First-principles data

r²SCAN predicts that B solute at the Σ17(410)[001] STGB in fcc Cu (interstitial segregant, 1.26 atoms/nm² of boundary) has a shortest B-Cu distance of 2.12 Å, a Bader charge of the B solute of -0.36 e and an expansion normal to the boundary, relative to the clean one of 0.06 Å.